First-principles data

GGA-PBEsol predicts that diffusion of the pair of substitutional S and a vacancy on Ni sites along the Σ9 (221)[1-10] symmetric tilt grain boundary in CsCl-type NiAl (remark: not checked against measurements) has a defect segregation energy with respect to bulk NiAl (negative = bound) of -1.41 eV.